{"formula": "normal spinel magnesium orthotitanate", "sg": "Fd-3m, no. 227", "xc": "mBJ", "computed smallest direct gap [eV]": 5.404}